Computed values

| Compound | System | Theory | Remark | Binding energy of occupied level 15 (counted from the highest, with levels of like energy grouped) [eV] | Binding energy of occupied level 16 (counted from the highest, with levels of like energy grouped) [eV] | Binding energy of occupied level 17 (counted from the highest, with levels of like energy grouped) [eV] | Binding energy of occupied level 18 (counted from the highest, with levels of like energy grouped) [eV] | Binding energy of occupied level 19 (counted from the highest, with levels of like energy grouped) [eV] |
|---|---|---|---|---|---|---|---|---|
| gaseous BF3(NHMe2) | name: (dimethylamine)trifluoroboron | G0W0@ωB97X-D3(BJ)//ωB97X-D3(BJ) | not checked against measurements | 22.9 | 24.5 | 30.6 | 36.0 | 37.2 |